First-principles data

optB88-vdW predicts that a neutral copper interstitial in Nb1 O8 Sc2 Ta1 (space group P2) (24 atoms per supercell) has a net spin moment of the cell of 1 μB and a largest spin moment on one atom of 0.322 μB.
revTPSS predicts that Pb4 S3 Te1 (space group Pm-3m) (remark: doubtful: the gap is so narrow that the bands may be crossed or inverted) has a calculated band gap of 0.11 eV.
PBEsol gives a substitutional scandium impurity at the tungsten site in Ta1 Te4 W1 (space group P-6m2) (25% Sc-doped) a density of states within about 0.4 eV of the Fermi level of 0.656 states/eV per atom.
PBE gives a two-dimensional (2D) nanosheet of Ge3 O8 Pb1 Zn4 (remark: doubtful) an ionization energy of 4.60 eV.
PBE gives InAuNiSn (space group P3m1) a volume of 20.2 Å³/atom.
r2SCAN predicts that Sb substituting for Ge in GeSi7 (space group R3) (1 in 4) has a substitution energy of 0.63 eV.
RPBE gives Co6 Ir3 Pd1 (space group Pm) (remark: doubtful: it includes the strain energy of another functional's geometry) an energy of formation of 0.12 eV/atom.
SevenNet-0 (machine-learned potential) predicts that Mg2CdZn3O6 (space group C2) has a volume of 13.1 Å³/atom.